1. polar orthorhombic (Pca21) HfO2 with Y on 6.25% of the cation sites and compensating vacancies on 1.56% of the O sites, (001) thin film, in-plane biaxial strain +1%, one Hf30Y2O63 quasirandom supercell, homogeneous ferroelectric switching with the path passing through the tetragonal polymorph: r2SCAN+rVV10 (remark: the tetragonal structure is no minimum here, so the path may pass by others) average anion displacement relative to the cations 0.519 Å, effective charge of an anion over its travel -1.91 e
2. α-Al2O3 in R-3c, interstitial Ru, charge 0, spin 1, about S6 symmetry, nucleus: O with 4 Al at 1.86 to 1.98 Å, 4.68 Å from the atom with the most spin, mean of 6 alike: DD-PBE0 on HSE06 geometries (remark: the ground state is unsure) ¹⁷O isotropic hyperfine coupling constant -1.49 MHz, uniaxial hyperfine constant b of the oxygen-17 nucleus (A∥ = a + 2b) -0.22 MHz, quadrupolar coupling constant χ of oxygen-17 2.34 MHz, integrated spin magnetization in the atom's Voronoi volume 0.002 electrons
3. gaseous GaMeCl2, name: dichloro(methyl)gallium: binary-encounter-Bethe (BEB) theory on Hartree-Fock orbitals with an ωB97M-V threshold (remark: this method missed its lab check) peak value of the total electron ionisation cross-section Q_ion 11.6 Å²
4. interstitial C near the interface of amorphous Al2O3 on amorphous InGaZn4O7, 3.5 Å into the amorphous InGaZn4O7 from interface 2, bonded to 3 O at charge +4, bonded to 1 In + 2 O at charge +2: r2SCAN (remark: one site in one model; one charge is only metastable; the glass itself may hold the carrier; includes a wider rearrangement of the stack; the same calculation in HSE06 missed its lab check) +3/+2 CTL referenced to the VBM of amorphous InGaZn4O7 -0.18 eV
5. NH2/H-terminated Si(100)-(2×1) (one of each per dimer, all NH2 on one side of the row), etch step (*Si)2(*SiH)Si(NH2) + HBr(g) → (*Si)2SiBr(NH2) + *SiH2 (HBr breaking the Si-Si dimer bond), cell area 1.18 nm²: HSE06-D3(BJ)//r2SCAN+rVV10 (remark: r2SCAN+rVV10 missed its lab check on barriers; a higher saddle may lie on the way) transition-state energy relative to the separated reactants 0.42 eV, reverse barrier 1.57 eV
6. reaction ZrI4* + Al* → ZrI3* + AlI* on Al-terminated D023-ZrAl3(110): harmonic transition-state theory on optB88-vdW//rev-vdW-DF2 (remark: the same calculation in rev-vdW-DF2 missed its lab check on barriers; the saddle is only one stage's, and another may be higher; DFT didn't follow the whole path) log10 of the forward rate constant in site⁻¹ s⁻¹ at 200 °C and unit coverages 6.1, log10 of the forward rate constant in site⁻¹ s⁻¹ at 300 °C and unit coverages 7.3, log10 of the forward rate constant in site⁻¹ s⁻¹ at 400 °C and unit coverages 8.1, log₁₀(k_−1/s⁻¹), reverse step, per site with θ = 1 for each reacting adsorbate, T = 300 °C 11.0
7. Mo interstitial in a-CaMgSi2O6, charge state q = +4, electron chemical potential at midgap, average over the cells' most stable sites: r2SCAN+rVV10 on r2SCAN geometries (remark: not checked against measurements; a learned potential made the glass) dissolution energy relative to bulk Mo 2.48 eV, solution energy with a gas-phase Mo atom as reference -3.51 eV
8. O vacancy plus N close to the interface between Al2SiO5 and the (0001) face of GaN, Al2SiO5/GaN interface #1 (Ga-polar, (0001)), 0.8 Å on the amorphous Al2SiO5 side: HISS (remark: one site in one model; a metastable level in HSE06; the same calculation in HSE06 missed its lab check) thermodynamic charge transition level ε(+2/+1) referenced to the GaN valence band maximum 2.23 eV, thermodynamic charge transition level ε(+1/0) referenced to the GaN valence band maximum 0.92 eV
9. gas-phase protolysis Co(Me-amd)2 + HCl → Co(Me-amd)Cl + HMe-amd, HMe-amd: N,N'-dimethylacetamidine, Me-amd: N,N'-dimethylacetamidinate: PBE0-D3(BJ)//ωB97X-D3(BJ) (remark: the same calculation in ωB97M-V missed its lab check on transition metals' reaction enthalpies) reaction enthalpy ΔHr (298 K) -38.6 kJ mol⁻¹
10. homogeneous gas-phase protolytic reaction between Ru(NH2)2F3 and NH3 producing Ru(NH2)3F2 and HF: PW6B95-D3(BJ)//ωB97X-D3(BJ) (remark: the same calculation in ωB97M-V missed its lab check on transition metals' reaction enthalpies) reaction enthalpy ΔHr (298 K) -1.3 kJ mol⁻¹
11. rutile MgF2 in P42/mnm, interstitial W, in the growth that favours it most, with chemical potentials relative to the elements of 0 eV for W: r2SCAN with HSE06 band edges (remark: a lower state may be missing; an unsure finite-size correction; not checked against measurements) defect formation energy at the valence band maximum (q = +6) -10.69 eV, defect formation energy at the valence band maximum (q = +5) -10.84 eV, defect formation energy at the valence band maximum (q = +4) -9.53 eV, defect formation energy at the valence band maximum (q = +3) -7.22 eV, defect formation energy at the valence band maximum (q = +2) -1.40 eV, energy of defect formation with the Fermi level at the gap centre 6.98 eV
12. tetragonal ordered Ga0.5Al0.5Sb in P-4m2, no. 115, W_Al, ordered phase of the alloy: HSE06 zero-phonon line (ZPL) for hole capture at q = 0 0.61 eV, structural relaxation energy after a defect of charge 0 captures a hole 0.06 eV, luminescence band maximum for radiative capture of a hole by the defect with charge 0 0.54 eV, full width at half maximum of the emission band at room temperature for hole capture at charge 0 0.14 eV